First-principles data

[HSE] Cs2Cu2CrTe4 in C2/m: formation enthalpy = -0.64 eV per atom
[rSCAN] CaMgTi2O6 in Pmn2_1 (remark: doubtful: it includes the strain energy of another functional's geometry): formation enthalpy = -3.34 eV per atom
[LDA] Sc7Hf2 in P-31m (remark: doubtful: it includes the strain energy of another functional's geometry): formation enthalpy = 0.09 eV per atom
[GGA-PBEsol] Na2CO3 in P6_3/mmc: formation enthalpy = -1.77 eV per atom [measured: Na2CO3 (C2/m): formation enthalpy -1131 kJ/mol, or -1.954 eV/atom (298 K)]
[LDA] Sr3Ga2As4 in C2/m (remark: doubtful: it includes the strain energy of another functional's geometry): formation enthalpy = -0.91 eV per atom
[WC] ScPtCu in I4mm (remark: doubtful: it includes the strain energy of another functional's geometry): formation enthalpy = -0.74 eV per atom
[r²SCAN+D3(BJ)-ATM+SOC] LaSc2Al2 in P4/mbm (remark: doubtful: it includes the strain energy of another functional's geometry): formation enthalpy = -0.37 eV per atom
[LDA] BaSrY2O5 in Cm (remark: doubtful: it includes the strain energy of another functional's geometry): formation enthalpy = -3.45 eV per atom
[r²SCAN] Ba2AuSe in Pmmn: formation enthalpy = -1.50 eV per atom
[PET-OMat-S (machine-learned potential)] VMoNi12Ga2 in I4/mmm: formation enthalpy = -0.24 eV per atom
[MS1] AgPt3Au4Al8 in P1 (remark: doubtful: it includes the strain energy of another functional's geometry): formation enthalpy = -0.70 eV per atom
[r²SCAN] ordered CdS0.4Se0.2Te0.4 in Cm: formation enthalpy = -0.69 eV per atom
[r²SCAN+SOC] Ti6TaIn5 in Cmmm (remark: doubtful: it includes the strain energy of another functional's geometry): formation enthalpy = -0.20 eV per atom
[PET-OMat-S (machine-learned potential)] Ti4Ru2Ir in P-1: formation enthalpy = -0.71 eV per atom
[r²SCAN+SOC] C15 TaV2 in Fd-3m: formation enthalpy = -0.13 eV per atom
[GGA-PBEsol] Ag3PTe2S2 in Pc: formation enthalpy = -0.04 eV per atom
[MACE-MPA-0 (machine-learned potential)] BaMgO2 in Pnma: formation enthalpy = -2.65 eV per atom
[AM05] ordered In0.5Ga0.5Se in Pmn2_1: formation enthalpy = -0.45 eV per atom
[r²SCAN+SOC] HfTi4C5 in C2/m (remark: doubtful: it includes the strain energy of another functional's geometry): formation enthalpy = -1.03 eV per atom
[r²SCAN+rVV10] TaRuFeAl in F-43m: formation enthalpy = -0.53 eV per atom
[HSE] Ag4Cu in C2/m (remark: doubtful: it includes the strain energy of another functional's geometry): formation enthalpy = 0.04 eV per atom
[GGA-PBEsol] Y8C2BiSb3 in Amm2: formation enthalpy = -0.84 eV per atom
[HSE] Ba3As2S8 in P-3m1: formation enthalpy = -1.21 eV per atom
[r²SCAN] ordered SrPtSb1.5As0.5 in Amm2: formation enthalpy = -0.87 eV per atom
[MACE-MPA-0 (machine-learned potential)] CoNi2Al2 in I4/mmm: formation enthalpy = -0.49 eV per atom
[r²SCAN] AuAg3In in R3m: formation enthalpy = 0.01 eV per atom
[r²SCAN] TaNb4Si3 in I4/mcm: formation enthalpy = -0.68 eV per atom
[HSE] Ca2Nb4Ir3Pt in Amm2: formation enthalpy = -0.53 eV per atom
[r²SCAN+D3(BJ)] GaAlSe3 in Cmc21: formation enthalpy = -0.83 eV per atom
[r²SCAN+D3(BJ)] ordered In0.75Ga0.25Se in Cm: formation enthalpy = -0.65 eV per atom
[HSE] TiTaNbIr in F-43m (remark: doubtful: it includes the strain energy of another functional's geometry): formation enthalpy = -0.56 eV per atom
[r²SCAN] Cu2AgTaSSe3 in Cm: formation enthalpy = -0.61 eV per atom